Compound & Case & Functional & ∫(ρ↑ − ρ↓) dV over the atom's Voronoi cell [electrons] \\
\hline
baddeleyite-type hafnium oxide & Hf-site W adjacent to Hf-site La, charge +2, spin 1/2, about C1 symmetry, nucleus: W with 7 O at 1.83 to 2.23 Å, part of the defect, 4.6 Å from the atom with the most spin & DD-PBE0 on HSE06 geometries & 0.000 \\